Calculations on an O atom (bonded to 2 In and 1 Zn; 3.02 Å from the defect) at an O vacancy holding two H (charge 0; as two H on metals; the missing O was bonded to 2 Ga and 1 Zn; nearest metals Ga at 1.9 Å, Zn at 2.1 Å, Ga at 2.2 Å, In at 3.4 Å and Ga at 3.7 Å) in low-density a-InGaZnO4 model with ρ = 5.24 g·cm⁻³ with HSE06 on r2SCAN geometries (remark: such values missed their lab check; a learned potential made the glass) yield a nuclear quadrupole coupling constant C_Q of ¹⁷O of 3.42 MHz.